the gas-phase dissociation InCl(AsH3) → InCl + AsH3 / r2SCAN-D4//ωB97X-D3(BJ) (remark: not checked against measurements) / bond dissociation energy at 0 K: 0.16 eV
MFM capacitor at V = 0 (film: Pca21 Hf$_{0.5}$Zr$_{0.5}$O$_2$ (111), both electrodes: Ru (0001)), 6 cation planes thick, ordered alloy, hcp Ru strained to fit the film, abrupt single-domain model, polarization counted from cubic fluorite, with 1/2 O removed and 1/2 N added for each outermost cation at its top interface / r2SCAN+rVV10 (remark: not checked against measurements; such voltages were far off in lab checks, mostly with the wrong sign) / built-in voltage (top electron barrier minus bottom, at zero displacement field): -0.26 V